First-principles data

At the HSE06 level, carbon substituting for oxygen paired with silicon substituting for zirconium in monoclinic zirconium dioxide [P2$_{1}$/c, #14] (charge +1, spin 1/2, on the O site with 4 Zr at a mean 2.21 Å, about C1 symmetry, nucleus: O with 3 Zr at 2.06 to 2.18 Å, 2.86 Å from the atom with the most spin) (remark: this charge is never the stable one) shows a site-projected net spin of p character (PAW sphere) of 0.006 electrons.
At the HSE06 level, yttrium substituting for hafnium in ferroelectric orthorhombic hafnia (charge +1, spin 1, about C1 symmetry, nucleus: O with 2 Hf at 2.02 to 2.12 Å and 1 Y at 2.41 Å, 2.33 Å from the atom with the most spin) (remark: a lower, rearranged state exists; the defect's images may have set the spin's place; the electron may be partly the host's own) shows a site-projected net spin of p character (PAW sphere) of 0.321 electrons.
According to HSE06, germanium substituting for aluminum paired with germanium substituting for aluminum in wurtzite aluminum nitride (charge +1, spin 1/2, about Cs symmetry, nucleus: N with 3 Al at 1.87 to 1.91 Å and 1 Ge at 1.96 Å, 1.96 Å from the atom with the most spin) (remark: this charge is never the stable one) has a site-projected net spin of p character (PAW sphere) of 0.077 electrons.
At the HSE06 level, palladium substituting for silicon in beta-silicon nitride (charge +1, spin 1/2, about Cs symmetry, nucleus: N with 2 Si at 1.75 Å and 1 Pd at 1.98 Å, 1.98 Å from the atom with the most spin) shows a site-projected net spin of p character (PAW sphere) of 0.092 electrons.
At the HSE06 level, cobalt substituting for boron in zinc-blende boron nitride (charge +1, spin 1/2, about Cs symmetry, nucleus: N with 3 B at 1.52 to 1.56 Å and 1 Co at 1.74 Å, 1.74 Å from the atom with the most spin) shows a site-projected net spin of p character (PAW sphere) of 0.080 electrons.
At the HSE06 level, cobalt substituting for hafnium in hafnium orthosilicate (HfSiO$_{4}$) [I4$_{1}$/amd, #141] (charge 0, spin 5/2, about Cs symmetry, nucleus: O with 1 Si at 1.64 Å, 1 Co at 2.12 Å and 1 Hf at 2.22 Å, 2.12 Å from the atom with the most spin) shows a site-projected net spin of p character (PAW sphere) of 0.075 electrons.
According to HSE06, gallium substituting for magnesium paired with a magnesium vacancy defect in periclase (magnesia) (charge 0, spin 1/2, about Cs symmetry, nucleus: O with 5 Mg at 2.00 to 2.06 Å, 3.05 Å from the atom with the most spin, mean of 2 alike) (remark: HSE06, which gave the structure, may spread the hole too far) has a site-projected net spin of p character (PAW sphere) of 0.029 electrons.
According to HSE06, calcium substituting for yttrium paired with germanium substituting for yttrium in cubic yttria [Ia$\bar{3}$, #206] (charge +2, spin 1, on the Y site with 6 O at a mean 2.28 Å and the Y site with 6 O at a mean 2.28 Å, about C1 symmetry, nucleus: O with 1 Ge at 1.78 Å, 2 Y at 2.46 to 2.64 Å and 1 Ca at 2.68 Å, 3.08 Å from the atom with the most spin) has a site-projected net spin of p character (PAW sphere) of 0.056 electrons.
At the HSE06 level, chromium substituting for lanthanum in hexagonal lanthana (charge -2, spin 5/2, about C1 symmetry, nucleus: O with 5 La at 2.42 to 2.80 Å, 3.0 Å from the atom with the most spin) (remark: this charge is never the stable one; the ground state is unsure) shows a site-projected net spin of p character (PAW sphere) of 0.028 electrons.
At the HSE06 level, aluminum substituting for hafnium paired with nitrogen substituting for oxygen in ordered Hf$_{0.5}$Zr$_{0.5}$O$_{2}$ [Pc, #7] (polar orthorhombic phase, Hf and Zr in alternate (001) planes, charge +3, spin 1/2, on the O site with 2 Hf and 1 Zr at a mean 2.11 Å, about C1 symmetry, nucleus: O with 1 N at 1.32 Å, 1 Hf at 2.16 Å and 1 Zr at 2.54 Å, 1.32 Å from the atom with the most spin) shows a site-projected net spin of p character (PAW sphere) of 0.179 electrons.
At the HSE06 level, a zirconium vacancy defect in zirconium orthosilicate (ZrSiO$_{4}$) [I4$_{1}$/amd, #141] (charge -1, spin 1/2, about C1 symmetry, nucleus: O with 1 Si at 1.70 Å and 1 Zr at 2.38 Å, with the most spin) (remark: this charge is never the stable one; the state is in doubt) shows a site-projected net spin of p character (PAW sphere) of 0.699 electrons.
At the HSE06 level, fluorine substituting for oxygen paired with germanium substituting for aluminum in corundum (aluminum oxide) (charge +1, spin 1/2, about C1 symmetry, nucleus: O with 3 Al at 1.86 to 1.98 Å and 1 Ge at 2.09 Å, 2.09 Å from the atom with the most spin) (remark: this charge is never the stable one) shows a site-projected net spin of p character (PAW sphere) of 0.063 electrons.